Computed values

At the r2SCAN meta-GGA level, Si4GeC3 [P-43m] shows a mixing energy relative to SiGe and SiC in the F-43m structure of 426.5 meV atom⁻¹. According to GGA-PBE, Si2GeC [#115] (remark: doubtful: the cell and its end members may not have kept one structure) has a mixing energy relative to SiGe and SiC in the F-43m structure of 428.4 meV atom⁻¹. At the PET-MAD-S 1.6 (machine-learned potential) level, Si4Ge3C [#215] shows a mixing energy relative to SiGe and SiC in the F-43m structure of 264.3 meV atom⁻¹.